First-principles data

We ran DLPNO-CCSD(T)/CBS//B3LYP-D4 plus ωB97M-V/SMD solvation on the aqueous cleavage of the Ge-H bond of Ge(OH)3-H by OH⁻ (3 further explicit waters, etchant at 1 mol/L, associative path) (remark: this method missed its lab check; ωB97M-V's barriers for Ge and SiGe are far above those from measured etch rates) and found that its Gibbs free energy barrier at 25 °C (largest rise from the reactants or any preceding minimum) is 104.0 kJ mol⁻¹ and its log10 of the Eyring rate constant per bond (s⁻¹) at 25 °C and 1 M etchant is -5.4.
We ran ωB97M-V/C-PCM//B3LYP-D4 on the reaction of SiF$_3$–OSiF$_3$ (model compound for SiO$_2$) with HF and the H$_3$O⁺ ion that cleaves the Si–O linkage in water (3 further explicit waters, etchant at 1 mol/L, its parts already together, an alternative to the lowest path found, associative path) (remark: this method missed its lab check) and found that its Gibbs free energy barrier at 25 °C (largest rise from the reactants or any preceding minimum) is 63.7 kJ mol⁻¹.
We ran PBE0-D3(BJ)/SMD//B3LYP-D4 on aqueous Si–N hydrolysis of the Si(OH)$_3$-NH$_2$ cluster model of SiN_x with water as the attacking species (3 further explicit waters, in pure water, an alternative to the lowest path found, associative path) (remark: this method missed its lab check; ωB97M-V's Si-N barriers are far below those from measured etch rates) and found that its Gibbs free energy barrier at 25 °C (largest rise from the reactants or any preceding minimum) is 51.6 kJ mol⁻¹.
We ran PBE0-D3(BJ)/SMD//B3LYP-D4 on HF-induced splitting of Sc(OH)F(H$_2$O)-OSc(OH)$_2$(H$_2$O) (Sc$_2$O$_3$ model cluster) at its Sc–O bond under aqueous conditions (3 further explicit waters, etchant at 1 mol/L, a path on which the metal first binds the new group) (remark: this method missed its lab check; the metal has fewer neighbors than in many solids, so may react far more easily than its film; the metal may hold too few waters; ωB97M-V's barriers on metals are below measured ones; forms with a further bridge, which can be much lower, were left out) and found that its Gibbs free energy barrier at 25 °C (largest rise from the reactants or any preceding minimum) is 45.6 kJ mol⁻¹ and its log10 of the Eyring rate constant per bond (s⁻¹) at 25 °C and 1 M etchant is 4.8.
We ran ωB97M-V/SMD//B3LYP-D4 on the aqueous cleavage of the Si-N bond of Si(NH2)2(OH)-NHSiH3 (a cluster model of silicon nitride) by water (helped by H2PO4⁻) (3 further explicit waters, etchant at 1 mol/L, an alternative to the lowest path found, associative path) (remark: this method missed its lab check; ωB97M-V's Si-N barriers are far below those from measured etch rates) and found that its Gibbs free energy barrier at 25 °C (largest rise from the reactants or any preceding minimum) is 41.8 kJ mol⁻¹.
When aqueous-phase oxidation by peroxyacetic acid of the Si-Si bond in silicon modeled as a SiH$_2$(OH)-SiH$_2$F cluster (3 further explicit waters, etchant at 1 mol/L, an alternative to the lowest path found, multistep oxidation) is calculated with LC-ωPBE-D3(BJ)/SMD//B3LYP-D4 (remark: this method missed its lab check), the Gibbs free energy barrier at 25 °C (largest rise from the reactants or any preceding minimum) is 90.3 kJ mol⁻¹.
When the aqueous cleavage of the Ge-H bond of Ge(OH)3-H by HF2⁻ (3 further explicit waters, etchant at 1 mol/L, associative path) is calculated with ωB97M-V/SMD//B3LYP-D4 (remark: this method missed its lab check; ωB97M-V's barriers for Ge and SiGe are far above those from measured etch rates), the Gibbs free energy barrier at 25 °C (largest rise from the reactants or any preceding minimum) is 112.4 kJ mol⁻¹, the log10 of the Eyring rate constant per bond (s⁻¹) at 25 °C and 1 M etchant is -6.9 and the log10 of the bimolecular Eyring rate constant per bond (L mol⁻¹ s⁻¹, 25 °C, dilute limit) is -6.9.
We ran PBE0-D3(BJ)/SMD//B3LYP-D4 on H$_3$PO$_4$-induced splitting of Ga(OH)F(H$_2$O)-OGa(OH)$_2$(H$_2$O) (Ga$_2$O$_3$ model cluster) at its Ga–O bond under aqueous conditions (3 further explicit waters, etchant at 1 mol/L, a path on which the metal first binds the new group) (remark: this method missed its lab check; the metal has fewer neighbors than in many solids, so may react far more easily than its film; the metal may hold too few waters; ωB97M-V's barriers on metals are below measured ones; forms with a further bridge, which can be much lower, were left out) and found that its Gibbs free energy barrier at 25 °C (largest rise from the reactants or any preceding minimum) is 43.5 kJ mol⁻¹ and its log10 of the Eyring rate constant per bond (s⁻¹) at 25 °C and 1 M etchant is 5.2.
When aqueous-phase scission of the indium–nitrogen bond in In(OH)$_2$(H$_2$O)-NHIn(OH)$_2$(H$_2$O) (a molecular model for InN) by the HF$_2$⁻ ion (3 further explicit waters, etchant at 1 mol/L, a path on which the metal first binds the new group) is calculated with PBE0-D3(BJ)/SMD//B3LYP-D4 (remark: this method missed its lab check; the metal has fewer neighbors than in many solids, so may react far more easily than its film; the metal may hold too few waters; ωB97M-V's barriers on metals are below measured ones; forms with a further bridge, which can be much lower, were left out), the Gibbs free energy barrier at 25 °C (largest rise from the reactants or any preceding minimum) is 70.6 kJ mol⁻¹ and the log10 of the Eyring rate constant per bond (s⁻¹) at 25 °C and 1 M etchant is 0.4.
When aqueous-phase scission of the gallium–arsenic bond in Ga(OH)$_2$(H$_2$O)-AsH$_2$ (a molecular model for GaAs) by the OH⁻ ion (2 further explicit waters, etchant at 1 mol/L, hydrolysis) is calculated with PBE0-D3(BJ)/SMD//B3LYP-D4 (remark: this method missed its lab check; the metal has fewer neighbors than in many solids, so may react far more easily than its film; the metal may hold too few waters; ωB97M-V's barriers on metals are below measured ones), the Gibbs free energy barrier at 25 °C (largest rise from the reactants or any preceding minimum) is 90.9 kJ mol⁻¹ and the log10 of the Eyring rate constant per bond (s⁻¹) at 25 °C and 1 M etchant is -3.1.
We ran LC-ωPBE-D3(BJ)/SMD//B3LYP-D4 on Ge–Si bond cleavage in GeH(GeH$_3$)$_2$-SiH$_3$ (a cluster model of SiGe) by F⁻ in aqueous solution (3 further explicit waters, etchant at 1 mol/L, direct path with no adduct) (remark: this method missed its lab check; ωB97M-V's barriers for Ge and SiGe are far above those from measured etch rates) and found that its Gibbs free energy barrier at 25 °C (largest rise from the reactants or any preceding minimum) is 192.6 kJ mol⁻¹ and its log10 of the Eyring rate constant per bond (s⁻¹) at 25 °C and 1 M etchant is -20.9.
We ran ωB97M-V/SMD//B3LYP-D4 on the aqueous cleavage of the Si-N bond of Si(NHSiH3)2F-NHSiH3 (a cluster model of silicon nitride) by HF with H3PO4 (3 further explicit waters, etchant at 1 mol/L, its parts already together, associative path) (remark: this method missed its lab check; ωB97M-V's Si-N barriers are far below those from measured etch rates) and found that its Δ‡G at 25 °C (greatest increase from the reactants or any preceding local minimum, counting those off the path) is 73.6 kJ mol⁻¹ and its base-10 logarithm of the per-bond Eyring rate in s⁻¹ at 25 °C and a pre-associated etchant concentration of 1 mol L⁻¹ is -0.1.
We ran ωB97M-V/SMD//B3LYP-D4 on the HF-assisted hydrolysis of the Si–Br bond in SiH$_3$-Br in aqueous solution (3 further explicit waters, etchant at 1 mol/L, associative path) (remark: this method missed its lab check; rough, as its top isn't a saddle) and found that its Δ‡G at 25 °C (greatest increase from the reactants or any preceding local minimum, counting those off the path) is 40.9 kJ mol⁻¹, its log10 of the Eyring rate constant per bond (s⁻¹) at 25 °C and 1 M etchant is 5.6 and its log10 of the bimolecular Eyring rate constant per bond (L mol⁻¹ s⁻¹, 25 °C, dilute limit) is 7.5.
When the aqueous cleavage of the Si-Si bond of Si(SiH3)(OH)2-SiH3 (a cluster model of silicon) by HF (3 further explicit waters, etchant at 1 mol/L, associative path) is calculated with ωB97M-V/SMD//B3LYP-D4 (remark: this method missed its lab check), the Gibbs free energy barrier at 25 °C (largest rise from the reactants or any preceding minimum) is 70.8 kJ mol⁻¹, the log10 of the Eyring rate constant per bond (s⁻¹) at 25 °C and 1 M etchant is 0.4 and the log10 of the bimolecular Eyring rate constant per bond (L mol⁻¹ s⁻¹, 25 °C, dilute limit) is 0.4.
We ran PBE0-D3(BJ)/SMD//B3LYP-D4 on the rupture of the Si–N linkage of the Si(NH$_2$)$_2$-NH moiety in a ring-shaped silicon nitride model cluster, Si(NH$_2$)$_2$NH(SiH$_2$NH), by H$_3$PO$_4$ in water (3 further explicit waters, etchant at 1 mol/L, associative path) (remark: this method missed its lab check; ωB97M-V's Si-N barriers are far below those from measured etch rates) and found that its Gibbs free energy barrier at 25 °C (largest rise from the reactants or any preceding minimum) is 18.6 kJ mol⁻¹ and its log10 of the Eyring rate constant per bond (s⁻¹) at 25 °C and 1 M etchant is 9.5.
We ran PBE0-D3(BJ)/SMD//B3LYP-D4 on aqueous-phase scission of the silicon–oxygen bond in SiF$_3$-OSiH$_3$ (a molecular model for SiO$_2$) by the H$_2$F$_3$⁻ ion (3 further explicit waters, etchant at 1 mol/L, associative path) (remark: this method missed its lab check) and found that its Gibbs free energy barrier at 25 °C (largest rise from the reactants or any preceding minimum) is 33.6 kJ mol⁻¹ and its log10 of the Eyring rate constant per bond (s⁻¹) at 25 °C and 1 M etchant is 6.9.